Calculated properties

intermediate in the aqueous cleavage of the Si-N bond of Si(NH2)3-N(CH3)2 (a cluster model of SiCN) by water, 3 further explicit waters, in pure water, associative path; at this point: adduct by ωB97M-V/SMD//B3LYP-D4 => Si-N Wiberg bond order (bond to the leaving group) 0.32, intrinsic atomic orbital charge on the central Si 1.72 e, intrinsic atomic orbital charge on the leaving N -0.47 e, Si-O Wiberg bond order (new bond) 0.58
TS1 for Si–N bond cleavage in Si(OH)3-NHBH2 (SiBN cluster model) by aqueous HF2⁻, 3 further explicit waters, etchant at 1 mol/L, associative path; at this point: Si-F forms by ωB97M-V/SMD//B3LYP-D4 => Si-N Wiberg bond order (bond to the leaving group) 0.68, intrinsic atomic orbital charge on the central Si 1.89 e, intrinsic atomic orbital charge on the leaving N -0.96 e, Si-F Wiberg bond order (forming bond) 0.19
the second intermediate in the aqueous cleavage of the Si-N bond of Si(NH2)2-NH in the ring Si(NH2)2NH(SiH2NH) (a cluster model of silicon nitride) by acid hydrolysis with H3O⁺, 3 further explicit waters, etchant at 1 mol/L, associative path; at this point: adduct by ωB97M-V/SMD//B3LYP-D4 => Si-N Wiberg bond order (bond to the leaving group) 0.59, intrinsic atomic orbital charge on the central Si 1.72 e, intrinsic atomic orbital charge on the leaving N -1.18 e, Si-O Wiberg bond order (new bond) 0.63
sixth intermediate in the aqueous cleavage of the Si-N bond of Si(NHSiH3)F2-NHSiH3 (a cluster model of silicon nitride) by water (helped by H3PO4), 3 further explicit waters, etchant at 1 mol/L, associative path; at this point: adduct by ωB97M-V/SMD//B3LYP-D4 => Si-N Wiberg bond order (bond to the leaving group) 0.48, intrinsic atomic orbital charge on the central Si 1.93 e, intrinsic atomic orbital charge on the leaving N -0.93 e, Si-O Wiberg bond order (new bond) 0.79
first intermediate in the aqueous cleavage of the Si-N bond of Si(NH2)(OH)2-NHSiH3 (a cluster model of silicon nitride) by F⁻, 3 further explicit waters, etchant at 1 mol/L, associative path; at this point: adduct by ωB97M-V/SMD//B3LYP-D4 => Si-N Wiberg bond order (bond to the leaving group) 0.73, intrinsic atomic orbital charge on the central Si 1.82 e, intrinsic atomic orbital charge on the leaving N -1.19 e, Si-F Wiberg bond order (new bond) 0.42
2nd Si-N hydrolysis intermediate (Si nitride model cluster: SiF3-N(SiH3)2, assisting species: HF, solvent: water), 3 further explicit waters, etchant at 1 mol/L, associative path; at this point: adduct by ωB97M-V/SMD//B3LYP-D4 => Si-N Wiberg bond order (bond to the leaving group) 0.46, intrinsic atomic orbital charge on the central Si 2.05 e, intrinsic atomic orbital charge on the leaving N -1.12 e
third intermediate in the aqueous cleavage of the Si-N bond of Si(NH2)3-N(SiH3)2 (a cluster model of silicon nitride) by acetic acid, 3 further explicit waters, etchant at 1 mol/L, associative path; at this point: adduct by ωB97M-V/SMD//B3LYP-D4 => Si-N Wiberg bond order (bond to the leaving group) 0.61, intrinsic atomic orbital charge on the central Si 1.69 e, intrinsic atomic orbital charge on the leaving N -1.32 e
third TS of aqueous Si–N bond scission by NH3 in Si(OH)3-NHSiH3 (a molecular model of silicon nitride), 3 further explicit waters, etchant at 1 mol/L, associative path; at this point: Si-N forms by ωB97M-V/SMD//B3LYP-D4 => Si-N Wiberg bond order (bond to the leaving group) 0.43, intrinsic atomic orbital charge on the central Si 1.83 e, intrinsic atomic orbital charge on the leaving N -0.93 e, Si-N Wiberg bond order (forming bond) 0.12
the second transition state in the aqueous cleavage of the Si-N bond of Si(NH2)2F-NHSiH3 (a cluster model of silicon nitride) by H2O2 (keeping its O-O bond), 3 further explicit waters, etchant at 1 mol/L, associative path; at this point: H transfer by ωB97M-V/SMD//B3LYP-D4 (remark: a structure keeps a stray imaginary mode) => Si-N Wiberg bond order (bond to the leaving group) 0.79, intrinsic atomic orbital charge on the central Si 1.81 e, intrinsic atomic orbital charge on the leaving N -1.18 e
initial intermediate in aqueous-phase Si–N bond breaking by H3PO4 in the Si(NH2)3–NHSi(CH3)3 cluster model of SiCN, 3 further explicit waters, etchant at 1 mol/L, associative path; at this point: adduct by ωB97M-V/SMD//B3LYP-D4 => Si-N Wiberg bond order (bond to the leaving group) 0.72, intrinsic atomic orbital charge on the central Si 1.71 e, intrinsic atomic orbital charge on the leaving N -1.15 e, Si-O Wiberg bond order (new bond) 0.39
TS3 of the aqueous Si(NHSiH3)2(OH)-NHSiH3 + NH2O⁻ reaction (Si–N cleavage, cluster model of SiN_x), 3 further explicit waters, etchant at 1 mol/L, associative path; at this point: Si-N breaks by ωB97M-V/SMD//B3LYP-D4 => Si-N Wiberg bond order (bond to the leaving group) 0.26, intrinsic atomic orbital charge on the central Si 1.76 e, intrinsic atomic orbital charge on the leaving N -0.97 e
the first intermediate in the aqueous cleavage of the Si-N bond of Si(NH2)3-NH2 (a cluster model of silicon nitride) by water (helped by H3PO4), 3 further explicit waters, etchant at 1 mol/L, associative path; at this point: adduct by ωB97M-V/SMD//B3LYP-D4 => Si-N Wiberg bond order (bond to the leaving group) 0.52, intrinsic atomic orbital charge on the central Si 1.73 e, intrinsic atomic orbital charge on the leaving N -0.80 e, Si-O Wiberg bond order (new bond) 0.46
first transition state in the aqueous cleavage of the Si-N bond of SiF2-NH in the ring SiF2NH(SiH2NH)2 (a cluster model of silicon nitride) by water, 3 further explicit waters, in pure water, associative path; at this point: Si-O forms by ωB97M-V/SMD//B3LYP-D4 => Si-N Wiberg bond order (bond to the leaving group) 0.77, intrinsic atomic orbital charge on the central Si 1.92 e, intrinsic atomic orbital charge on the leaving N -1.19 e, Si-O Wiberg bond order (forming bond) 0.16
the second transition state in the aqueous cleavage of the Si-N bond of SiF3-N(SiH3)2 (a cluster model of silicon nitride) by water (helped by HF), 3 further explicit waters, etchant at 1 mol/L, associative path; at this point: H transfer by ωB97M-V/SMD//B3LYP-D4 => Si-N Wiberg bond order (bond to the leaving group) 0.60, intrinsic atomic orbital charge on the central Si 2.02 e, intrinsic atomic orbital charge on the leaving N -1.20 e
third intermediate in the aqueous cleavage of the Si-N bond of Si(NHSiH3)2(OH)-NHSiH3 (a cluster model of silicon nitride) by water (helped by H3PO4), 3 further explicit waters, etchant at 1 mol/L, associative path; at this point: adduct by ωB97M-V/SMD//B3LYP-D4 => Si-N Wiberg bond order (bond to the leaving group) 0.44, intrinsic atomic orbital charge on the central Si 1.73 e, intrinsic atomic orbital charge on the leaving N -0.92 e
the fifth transition state in the aqueous cleavage of the Si-N bond of Si(NH2)2F-NHSiH3 (a cluster model of silicon nitride) by HF, 3 further explicit waters, etchant at 1 mol/L, associative path; at this point: H transfer by ωB97M-V/SMD//B3LYP-D4 => Si-N Wiberg bond order (bond to the leaving group) 0.41, intrinsic atomic orbital charge on the central Si 1.85 e, intrinsic atomic orbital charge on the leaving N -0.94 e
second intermediate in the aqueous cleavage of the Si-N bond of SiF3-N(SiH3)2 (a cluster model of silicon nitride) by HF2⁻ with NH4⁺, 3 further explicit waters, etchant at 1 mol/L, its parts already together, associative path; at this point: adduct by ωB97M-V/SMD//B3LYP-D4 => Si-N Wiberg bond order (bond to the leaving group) 0.60, intrinsic atomic orbital charge on the central Si 1.94 e, intrinsic atomic orbital charge on the leaving N -1.33 e
the first transition state in the aqueous cleavage of the Si-N bond of Si(NH2)3-NHBH2 (a cluster model of SiBN) by HF2⁻, 3 further explicit waters, etchant at 1 mol/L, associative path; at this point: Si-F forms by ωB97M-V/SMD//B3LYP-D4 => Si-N Wiberg bond order (bond to the leaving group) 0.69, intrinsic atomic orbital charge on the central Si 1.76 e, intrinsic atomic orbital charge on the leaving N -0.94 e, Si-F Wiberg bond order (forming bond) 0.13
sixth intermediate in the aqueous cleavage of the Si-N bond of Si(NH2)2F-NHSiH3 (a cluster model of silicon nitride) by water (helped by H2SO4), 3 further explicit waters, etchant at 1 mol/L, its parts already together, associative path; at this point: adduct by ωB97M-V/SMD//B3LYP-D4 => Si-N Wiberg bond order (bond to the leaving group) 0.51, intrinsic atomic orbital charge on the central Si 1.87 e, intrinsic atomic orbital charge on the leaving N -0.95 e, Si-O Wiberg bond order (new bond) 0.83
second Si–N cleavage intermediate of Si(NH2)2F-NH2 (SiN_x cluster model) in aqueous medium with H3PO4 as the attacking reagent, 3 further explicit waters, etchant at 1 mol/L, associative path; at this point: adduct by ωB97M-V/SMD//B3LYP-D4 => Si-N Wiberg bond order (bond to the leaving group) 0.48, intrinsic atomic orbital charge on the central Si 1.86 e, intrinsic atomic orbital charge on the leaving N -0.77 e, Si-O Wiberg bond order (new bond) 0.67
the second intermediate in the aqueous cleavage of the Si-N bond of Si(NH2)3-NHBH2 (a cluster model of SiBN) by H3PO4, 3 further explicit waters, etchant at 1 mol/L, associative path; at this point: adduct by ωB97M-V/SMD//B3LYP-D4 => Si-N Wiberg bond order (bond to the leaving group) 0.37, intrinsic atomic orbital charge on the central Si 1.77 e, intrinsic atomic orbital charge on the leaving N -0.82 e, Si-O Wiberg bond order (new bond) 0.72
third transition state in the aqueous cleavage of the Si-N bond of Si(CH3)(NH2)2-NHSiH3 (a cluster model of SiCN) by water (helped by H3PO4), 3 further explicit waters, etchant at 1 mol/L, associative path; at this point: H transfer by ωB97M-V/SMD//B3LYP-D4 => Si-N Wiberg bond order (bond to the leaving group) 0.62, intrinsic atomic orbital charge on the central Si 1.68 e, intrinsic atomic orbital charge on the leaving N -1.03 e
the fifth intermediate in the aqueous cleavage of the Si-N bond of Si(NH2)2F-NHSiH3 (a cluster model of silicon nitride) by H3PO4, 4 further explicit waters, etchant at 1 mol/L, associative path; at this point: adduct by ωB97M-V/SMD//B3LYP-D4 => Si-N Wiberg bond order (bond to the leaving group) 0.46, intrinsic atomic orbital charge on the central Si 1.81 e, intrinsic atomic orbital charge on the leaving N -0.92 e
the second transition state in the aqueous cleavage of the Si-N bond of SiF3-N(SiH3)2 (a cluster model of silicon nitride) by HCl, 3 further explicit waters, etchant at 1 mol/L, its parts already together, associative path; at this point: H transfer by ωB97M-V/SMD//B3LYP-D4 => Si-N Wiberg bond order (bond to the leaving group) 0.75, intrinsic atomic orbital charge on the central Si 1.97 e, intrinsic atomic orbital charge on the leaving N -1.33 e
second transition state in the aqueous cleavage of the Si-N bond of SiF3-NHSiH3 (a cluster model of silicon nitride) by HF with HCl, 3 further explicit waters, etchant at 1 mol/L, its parts already together, associative path; at this point: H transfer by ωB97M-V/SMD//B3LYP-D4 => Si-N Wiberg bond order (bond to the leaving group) 0.64, intrinsic atomic orbital charge on the central Si 2.03 e, intrinsic atomic orbital charge on the leaving N -1.09 e
third transition state in the aqueous cleavage of the Si-N bond of SiF3-NH2 (a cluster model of silicon nitride) by water, 3 further explicit waters, in pure water, associative path; at this point: 2 H transfers by ωB97M-V/SMD//B3LYP-D4 => Si-N Wiberg bond order (bond to the leaving group) 0.71, intrinsic atomic orbital charge on the central Si 1.97 e, intrinsic atomic orbital charge on the leaving N -1.00 e
the fourth transition state in the aqueous cleavage of the Si-N bond of Si(NH2)(OH)2-NH2 (a cluster model of silicon nitride) by OH⁻, 3 further explicit waters, etchant at 1 mol/L, associative path; at this point: H transfer by ωB97M-V/SMD//B3LYP-D4 => Si-N Wiberg bond order (bond to the leaving group) 0.54, intrinsic atomic orbital charge on the central Si 1.79 e, intrinsic atomic orbital charge on the leaving N -0.90 e
transition state in the aqueous cleavage of the Si-N bond of Si(NH2)3-N(SiH3)2 (a cluster model of silicon nitride) by HCl, 3 further explicit waters, etchant at 1 mol/L, its parts already together, direct path with no adduct; at this point: Si-Cl forms and Si-N breaks by ωB97M-V/SMD//B3LYP-D4 => Si-N Wiberg bond order (bond to the leaving group) 0.21, intrinsic atomic orbital charge on the central Si 1.61 e, intrinsic atomic orbital charge on the leaving N -1.15 e, Si-Cl Wiberg bond order (forming bond) 0.63
intermediate formed during Si–N scission of the SiCN model cluster Si(CH3)(OH)2-NHSiH3 by aqueous HF, 3 further explicit waters, etchant at 1 mol/L, associative path; at this point: adduct by ωB97M-V/SMD//B3LYP-D4 => Si-N Wiberg bond order (bond to the leaving group) 0.34, intrinsic atomic orbital charge on the central Si 1.81 e, intrinsic atomic orbital charge on the leaving N -0.94 e, Si-F Wiberg bond order (new bond) 0.51
second Si–N cleavage intermediate of Si(NH2)F2-N(SiH3)2 (SiN_x cluster model) in aqueous medium with HF as the attacking reagent, 3 further explicit waters, etchant at 1 mol/L, associative path; at this point: adduct by ωB97M-V/SMD//B3LYP-D4 => Si-N Wiberg bond order (bond to the leaving group) 0.63, intrinsic atomic orbital charge on the central Si 1.89 e, intrinsic atomic orbital charge on the leaving N -1.33 e, Si-O Wiberg bond order (new bond) 0.39
second intermediate in the aqueous cleavage of the Si-N bond of Si(NHSiH3)F2-NHSiH3 (a cluster model of silicon nitride) by water, 3 further explicit waters, in pure water, associative path; at this point: adduct by ωB97M-V/SMD//B3LYP-D4 => Si-N Wiberg bond order (bond to the leaving group) 0.76, intrinsic atomic orbital charge on the central Si 1.86 e, intrinsic atomic orbital charge on the leaving N -1.19 e, Si-O Wiberg bond order (new bond) 0.63
second activated complex formed as water breaks the Si–N bond of Si(NH2)3-NHCH3 (a cluster mimicking SiCN) with the help of H3PO4 in an aqueous medium, 3 further explicit waters, etchant at 1 mol/L, associative path; at this point: 2 H transfers by ωB97M-V/SMD//B3LYP-D4 => Si-N Wiberg bond order (bond to the leaving group) 0.44, intrinsic atomic orbital charge on the central Si 1.72 e, intrinsic atomic orbital charge on the leaving N -0.62 e